DFT results

a single Bi adatom at a B step (with a triangular microfacet) of Ag(111); transition-state theory on PBEsol with r2SCAN+rVV10's prefactor (remark: the same calculation in r2SCAN+rVV10 missed its lab check on barriers); rate per path of hopping along the step's foot (25 °C): 240000 s⁻¹; rate per path of hopping along the step's foot (100 °C): 5.2e+06 s⁻¹; rate per path of hopping along the step's foot (250 °C): 1.8e+08 s⁻¹; rate per path of hopping along the step's foot (400 °C): 1.2e+09 s⁻¹
lone copper adatom at a close-packed step on Cu(100) whose edge has germanium in every second site; transition-state theory on RPBE with r2SCAN+rVV10's prefactor (remark: the same calculation in r2SCAN+rVV10 missed its lab check on barriers; the added element's arrangement is assumed); rate per path of hopping along the step's foot (25 °C): 1.1e+07 s⁻¹; rate per path of hopping along the step's foot (100 °C): 1.4e+08 s⁻¹; rate per path of hopping along the step's foot (250 °C): 2.6e+09 s⁻¹; rate per path of hopping along the step's foot (400 °C): 1.3e+10 s⁻¹